Computed values

cubic CoAsTe in #198
functional: r2SCAN
volume: 17.9 Å³ per atom